Computed values

DFT-PBEsol run on IrF3(10-10) surface (R-3c), 4.3 Å thick film (remark: doubtful) finished: WF = 7.11 eV
HSE12s run on ordered W0.5Mo0.5(100) surface (P4/nmm), 6.7 Å thick film finished: WF = 4.88 eV
DFT (LDA) run on Zr3TaSe8 (R-3m), sheet, 1L (remark: doubtful) finished: WF = 5.29 eV
DFT-r2SCAN run on Pd2Ge3(001) surface (Pnma), 6.3 Å thick film finished: WF = 4.49 eV
HSEsol run on Ni3Au2In2 (R-3m), (0001) surface, 6.7 Å film finished: WF = 4.61 eV
DFT-r2SCAN run on AuCu(110) surface (Pm-3m), 10.8 Å thick film finished: WF = 4.89 eV
r²SCAN+SOC run on RuRhPt2Al4 (P4mm), (110) surface, 10.9 Å film finished: WF = 4.85 eV
r²SCAN+D3(BJ)-ATM run on NbPdSi (Pnma), (010) surface, 9.4 Å film finished: WF = 4.42 eV
optB86b-vdW run on GeTiTe3, sheet (remark: doubtful) finished: WF = 4.73 eV
DFT-HSE06 run on CaAuAl(100) surface (P4/nmm), 19.3 Å thick film finished: WF = 3.58 eV
HSEsol run on Mg4Pt2Ag(10-11) surface (R-3m), 11.5 Å thick film finished: WF = 3.51 eV
HSE12s run on Mn2CoAl2B2(100) surface (Cmmm), 7.1 Å thick film (remark: doubtful) finished: WF = 4.24 eV
DFT-HSE06 run on Au3Sn4(100) surface (C2/m), 7.5 Å thick film finished: WF = 4.36 eV
DFT-PBEsol run on Hf2Au3(110) surface (I4/mmm), 7.3 Å thick film finished: WF = 4.41 eV
rMS-RPBEl run on MnFe4(010) surface (Fmmm), 7.8 Å thick film (remark: doubtful) finished: WF = 4.56 eV
HSE03 run on LaSb, (110) film, about 15 Å thick, with Gd for the outermost La finished: WF = 3.76 eV
DFT (LDA) run on Si2CGe (C2/m), (010) surface, 7.0 Å film finished: WF = 4.90 eV
DFT-r2SCAN run on Mg2Sc2Co (I4/mmm), (001) surface, 10.0 Å film finished: WF = 3.28 eV
HSE12s run on YZrCo2(110) surface (P4/mmm), 4.5 Å thick film (remark: doubtful) finished: WF = 3.41 eV
DFT (LDA) run on ScAu2AgGa2(11-20) surface (P-3m1), 6.7 Å thick film finished: WF = 4.84 eV
DFT-PBEsol run on Pt2Zn4AlSi, (11-20) film, about 10 Å thick, orientation given in the ordered crystal's axes, with rhodium in place of the outermost platinum finished: WF = 4.76 eV
rev-vdW-DF2 run on Nb5Pd2(100) surface (I4/mmm), 4.9 Å thick film finished: WF = 4.02 eV
DFT-PBEsol run on Sr2NiCu(10-10) surface (P63/mmc), 10.8 Å thick film finished: WF = 2.99 eV
DFT-r2SCAN run on Mn2Fe2PdNi3(110) surface (P4/mmm), 3.7 Å thick film finished: WF = 4.44 eV